Computed values

1. MoSi₂(112) (tetragonal, Si termination) with Zr on one top-plane Si site: r²SCAN+rVV10 on rescaled rev-vdW-DF2 geometries (remark: the same calculation in rev-vdW-DF2 missed its lab check on pure metals) substitution energy (Zr taken from solid Zr, Si returned to solid Si) -0.40 eV, segregation energy (from the like site 4.4 Å deep, negative if this site is favored) -1.77 eV
2. amorphous In-Ga-Zn-O (In:Ga:Zn = 1:1:4), Zn atom (bonded to 4 O; 3.35 Å from the defect) at an O vacancy holding one H (charge +1; as H on metal; the missing O was bonded to 1 In, 1 Ga and 1 Zn; nearest metals In at 1.8 Å, Zn at 2.5 Å, Ga at 2.6 Å, In at 3.2 Å and Zn at 3.4 Å): LAK on r²SCAN geometries (remark: such values missed their lab check; a learned potential made the glass; the sign means little, as η is near 1) quadrupole coupling C_Q of ⁶⁷Zn -16.8 MHz
3. amorphous SiO2 with 4.1 OH per nm², carrying the product of O-H* + Ru(dmpd)2 → O-Ru(dmpd)* + Hdmpd, reaction Ru(dmpd)* + H2 → RuH(dmpd)* + H* (with that H on an atom that held the fragment), surface cell area 1.45 nm², p = 10 Pa: transition-state theory on rev-vdW-DF2//r²SCAN+rVV10 (remark: not checked against measurements; one patch of a glass that a learned potential made; the precursor's own reaction is doubtful; the product can fall back, so it assumes a further step that takes 1 s; the slab has a lower form) log10 of the net rate per site in s⁻¹, ignoring competing reactions (150 °C) -12.9, log10 of the net rate per site in s⁻¹, ignoring competing reactions (250 °C) -12.4, log10 of the net rate per site in s⁻¹, ignoring competing reactions (350 °C) -12.1, log10 of the net rate per site in s⁻¹, ignoring competing reactions (450 °C) -11.9
4. O_Te–V_Te complex with the vacancy across the layer in free-standing monolayer 2H-MoTe₂: HSE06 (remark: not checked against measurements) formation energy when neutral (from O2 gas and solid Te) 0.66 eV
5. gaseous NbI4⁻, triplet, anion of: niobium tetraiodide: B2GP-PLYP-D3(BJ)//ωB97X-D3(BJ) (remark: the singlet is spin-contaminated, so the true gap is probably about twice this) electronic energy of the singlet relative to the triplet 0.35 eV
6. initially bare anatase TiO2(101), after replacing 3.4 O per nm² by S, 1.16 nm^2 surface supercell: r²SCAN+rVV10 mean Bader charge before the modification (surface Ti bonded to 1 S of the added atoms) 2.32 e, mean Bader charge after the modification (surface Ti bonded to 1 S of the added atoms) 2.21 e, mean length of the intact back bonds to O before the modification (surface Ti bonded to 1 S of the added atoms) 1.971 Å, mean length of the intact back bonds to O after the modification (surface Ti bonded to 1 S of the added atoms) 1.949 Å
7. Au-Al compound AuAl (P2₁/m), substitutional O (O_Au) in the off-centre configuration, the 2e Au site whose nearest neighbor is Al at 2.61 Å, cell with β = 92°: RPBE + defect scattering theory (remark: not checked against measurements) residual resistivity in the dilute limit (averaged over directions) 17.1 μΩ cm per at.%
8. the aqueous cleavage of the Sn-O bond of Sn(OH)3-OSn(OH)3 (a cluster model of SnO2) by H2PO4⁻, 3 further explicit waters, etchant at 1 mol/L, a path on which the metal first binds the new group: r²SCAN-D4/SMD//B3LYP-D4 (remark: this method missed its lab check; includes the metal's uptake of water; the metal may hold too few waters; forms with a further bridge, which can be much lower, were left out) Gibbs energy of the reactant complex relative to the separated reactants (25 °C) -66.9 kJ/mol, Gibbs energy of the first transition state relative to the separated reactants (Sn-O forms, 25 °C) -59.9 kJ/mol, Gibbs energy of the intermediate relative to the separated reactants (with the bond whole and a new group other than water on the metal, 25 °C) -116.9 kJ/mol, Gibbs energy of the second transition state relative to the separated reactants (Sn-O breaks, 25 °C) -77.3 kJ/mol, Gibbs energy of the product complex relative to the separated reactants (25 °C) -83.6 kJ/mol